{"formula": "VCdTlCl6", "sg": "C2/c", "xc": "r2SCAN+U+rVV10", "shortest V–Cl bond length [angstrom]": 2.38, "shortest Cd–Cl bond length [angstrom]": 2.61, "shortest Tl–Cl bond length [angstrom]": 3.13}
{"formula": "Cu3AsSe4", "sg": "I-42m", "xc": "DFT-r2SCAN", "elastic constant C11 [GPa]": 91.7, "elastic constant C12 [GPa]": 57.0, "elastic constant C13 [GPa]": 57.7, "elastic constant C33 [GPa]": 89.2, "elastic constant C44 [GPa]": 36.1, "elastic constant C66 [GPa]": 35.3}
{"formula": "Mg2Rh5B3", "sg": "P4/mbm", "xc": "DFT-r2SCAN", "real part of the relative permittivity at 633 nm": 3.9, "imaginary part of the relative permittivity at 633 nm": 15}
{"formula": "GaLiRb2Br6", "sg": "Fm-3m", "xc": "DFT-HSE06", "calculated min. direct gap [eV]": 2.42, "calculated band gap with SOC [eV]": 2.32}